{"compound": "CuAg2CeCl8", "space_group": "P-1, triclinic", "method": "r²SCAN+U+rVV10", "nearest-neighbour Cu–Cl distance [angstrom]": 2.30, "nearest-neighbour Ag–Cl distance [angstrom]": 2.60, "nearest-neighbour Ce–Cl distance [angstrom]": 2.60}
{"compound": "Al2CuSi2O7F2", "space_group": "Pnma, orthorhombic", "method": "r²SCAN shifted to the HSE06 gap", "n (E ∥ a, λ = 589 nm)": 1.60, "n_b(589 nm)": 1.63, "real part of the refractive index for E ∥ c at 589 nm": 1.58}
{"compound": "ReSr2NaO6", "space_group": "P2_1/c, monoclinic", "method": "DFT (r2SCAN)", "mean atomic volume [Å³/atom]": 13.5}
{"compound": "CaNbRu", "space_group": "P4/nmm", "method": "DFT (r2SCAN)", "N(E_F) [per eV per atom]": 0.80}
{"compound": "AlPt3Mg2", "space_group": "P-3m1, trigonal", "method": "DFT (r2SCAN)", "nearest-neighbour Mg–Pt distance [angstrom]": 2.65, "nearest-neighbour Pt–Al distance [angstrom]": 2.67}
{"compound": "RbAtCl4", "space_group": "I4/mcm, tetragonal", "method": "hybrid DFT (HSE06)", "calculated energy band gap [eV]": 3.36}
{"compound": "BaCm2O4", "space_group": "Pnma, orthorhombic", "method": "DFT (r2SCAN)", "d_NN(Cm–O) [angstrom]": 2.31, "nearest-neighbour Ba–O distance [angstrom]": 2.75}
{"compound": "C18H16CoN14O2", "space_group": "P-1, triclinic", "method": "r²SCAN+rVV10", "net magnetization [T]": 0.071}